Calculated properties

At the DFT-r2SCAN level, laurionite-type strontium hydroxide iodide shows a bulk over shear modulus of 2.01, a longitudinal sound speed of 3.17 km/s, a transverse sound speed of 1.74 km/s, a mean sound speed of 1.93 km/s, a Debye temperature of 205 K and a minimum lattice thermal conductivity of 0.47 W/(m K).